Computed values

BaAl2S4 (P4/nbm) / GGA-PBEsol / elastic-constant Debye temperature TD: 290.5 K
Ag4CdGe2S7 (Cc), tin at the sulfur position (site 7 of 7), 1 in every 14 substituted / GGA-PBEsol / energy of substitution: 1.70 eV
VMo3 (Immm), (010) surface, 4.4 Å film / r2SCAN+SOC / surface energy γ: 3.01 J/m^2
Hf2MnRh(110) surface (Fm-3m), 4.5 Å thick layer / EV93 / mean density of states in a window of roughly ±0.2 eV centred on EF: 1.152 states/eV per atom / spin polarization near the Fermi level: -46.15 % / largest atomic spin magnetic moment: 2.311 μ_B